Calculated properties

Compound	System	Functional	Remark	Result
bare Ru(0001) surface	bis(ethylcyclopentadienyl)ruthenium adsorbed, supercell area of 1.01 nm²	r²SCAN+rVV10	crowded by its periodic images; the adsorbed molecule has a nearly broken bond	shortest Ru(molecule)–Ru(surface) distance 2.46 Å; shortest carbon–ruthenium distance, from the molecule to the surface 2.14 Å; maximum adsorption-induced Ru–C bond stretching in the molecule 82 %; adsorbate net charge from Bader analysis -0.47 e
surface reaction ScCl2(ads) → ScCl(ads) + Cl(ads) on ScSi(010) with mixed Sc/Si termination (c < a < b)	-	optB88-vdW//rev-vdW-DF2	this method puts whole depositions too far uphill; the program warned about an electronic state	reaction energy relative to isolated adsorbed species, without coadsorbate interactions 0.80 eV
magnesia	interstitial P atom, defect charge of +3	DFT (PBEsol)	-	interatomic separation r(P-O) for the 3 O atoms closest to P 1.63 Å; P–O stretching force constant for the 3 nearest O neighbors 19.9 eV/Å²; shortest P–Mg interatomic distance 2.17 Å; spring constant for stretching between phosphorus and the closest magnesium atom 18.4 eV/Å²
the gas-phase silylation BCl3 + SiH4 → BCl2SiH3 + HCl	-	CCSD(T)//ωB97X-D3(BJ)	not checked against measurements	enthalpy of the singlet transition state relative to the separated reactants at 298 K 188.7 kJ/mol